First-principles data

r2SCAN+rVV10 predicts that InGaAl5P7 (#160) ((0001) in-plane biaxial strain of -1%) has a hole conductivity effective mass (directional harmonic mean) of 0.400 m_e.

r2SCAN-L gives ZrCu4Cd (#216) a V/N of 14.6 Å^3/atom.